Formula; Symmetry; System; Theory; Result
tetragonal Cs2TeCl4Br2; I4/mmm; -; r2SCAN meta-GGA; "unit cell dimension a 7.660 Å; cell length c 10.59 Å; calculated density 3.714 g/cm3; nearest-neighbor distance averaged over all atoms 2.869 Å; avg. NN distance (Br) 2.719 Å"
trigonal LaLuO3; P3m1; under an applied pressure of 12 GPa; GGA-PBEsol; "unit cell dimension a 3.692 Å; cell length c 5.599 Å; calculated density 9.093 g/cm3; nearest-neighbor distance averaged over all atoms 2.229 Å; shortest center-to-vertex distance in the La coordination polyhedron 2.278 Å; longest La–neighbour distance in the first coordination sphere 2.516 Å"
monoclinic BiIn2SbTe6; Pm; (001) in-plane biaxial strain of +3%; r²SCAN+D3(BJ); "unit cell dimension a 7.657 Å; lattice constant b 4.429 Å; cell length c 10.21 Å; calculated density 6.586 g/cm3; nearest-neighbor distance averaged over all atoms 2.985 Å; shortest center-to-vertex distance in the In coordination polyhedron 2.910 Å"
monoclinic Pt2Cu2AsPS4; Cm; under an applied pressure of 4 GPa; r2SCAN meta-GGA; "unit cell dimension a 15.59 Å; lattice constant b 3.688 Å; cell length c 5.752 Å; calculated density 7.545 g/cm3; nearest-neighbor distance averaged over all atoms 2.231 Å; shortest center-to-vertex distance in the Cu coordination polyhedron 2.205 Å"